Computed values

gas-phase dissociative electron attachment e⁻ + AlCl2(SMe) → AlCl(SMe) + Cl⁻ | PBE0-D3(BJ)//ωB97X-D3(BJ) (remark: not checked against measurements) | thermochemical onset at 0 K: 1.35 eV
pristine C54-TiSi₂(001), reaction HfCl4 → HfCl3* + Cl* at a full inhibitor layer of butanethiol (bound by BuSH → C4H9S* + H*; 5.1 per nm²), 1.57 nm² periodic slab, gas held at 10 Pa | transition-state theory on optB88-vdW//r2SCAN+rVV10 (remark: not checked against measurements; an unconfirmed saddle; other bonds change too; the inhibitors move aside, over an unknown barrier; the product can fall back, so it assumes a further step that takes 1 s; the slab has a lower form; with estimated vibrations) | lg(r_net / s⁻¹) per site, competing pathways excluded, T = 150 °C: -30.0 | lg(r_net / s⁻¹) per site, competing pathways excluded, T = 250 °C: -26.9 | lg(r_net / s⁻¹) per site, competing pathways excluded, T = 350 °C: -24.8